Computed values

substitutional nitrogen (N_O) near the interface in an amorphous Al$_{2}$O$_{3}$-on-InGaZnO$_{4}$ stack, both layers amorphous (2.7 Å into the amorphous InGaZnO4 from interface 2, at a site bonded to 1 Ga + 2 In + 1 Zn) was studied in hybrid DFT (HSE06) (remark: one site in one model; a metastable level; the glass itself may hold the carrier; includes a wider rearrangement of the stack; this method missed its lab check; includes rebonding), where its vertical level above valence band of amorphous InGaZnO4 (charge +2 to +1) equals 3.45 eV, its relaxation energy after the vertical transition (charge +2 to +1) equals 1.35 eV, its vertical level above valence band of amorphous InGaZnO4 (charge +1 to +2) equals 0.50 eV, its relaxation energy after the vertical transition (charge +1 to +2) equals 1.61 eV and its mass-weighted displacement ΔQ between the charge states (+2/+1) equals 13.3 amu^½ Å.